Computed values

[HSE06] SrGa2As2 (space group R-3m): theoretical least direct gap = 0.20 eV
[r2SCAN] Cd31RuO16Te16 (space group C2) (remark: the magnetic order is undecided): magnetic moment = 0.00 μB per atom
[an optimally tuned hybrid (PBE-based)] CdZnTe2 (space group I-42d): tuned share of exact exchange at short range = 34.2 %, spread of the Wannier function that it's tuned on = 3.61 Å²
[r²SCAN+D4] C2O (space group Cmcm): bulk modulus = 130 GPa
[r2SCAN] Sc4Si2N (space group I4/mmm): formation energy = -1.11 eV per atom
[r2SCAN] CuBi2As (space group P4/mmm): volume = 24.5 Å³ per atom
[r2SCAN] Pd2PtCd(021) surface (space group Cmmm): work function = 4.88 eV
[r2SCAN] TiTa2B2 (space group P4/mbm): elongation of the equilibrium shape = 1.03, flatness of the equilibrium shape = 1, share of the equilibrium shape on its main form of face = 33 %, mean surface energy of the equilibrium shape = 3.168 J/m², formation energy of a 5 nm particle = -0.435 eV per atom, sphericity of the equilibrium shape = 0.97
[r2SCAN] Ag3AuCd (space group Cm), (001) surface: surface energy = 1.01 J/m²
[r2SCAN] Ag2GaBS4(102) surface (space group I-4): surface energy = 0.42 J/m²
[r²SCAN+rVV10] manganese tungstate (space group P2/c): density = 7.43 g/cm³, energy above competing phases = -101 meV/atom, cohesive energy = 6.20 eV/atom; vs lab value: density 7.1 g/cm³ (huebnerite)
[r²SCAN+U] Ca4ZnFe3Si8O24 (space group P2): formation energy = -2.94 eV per atom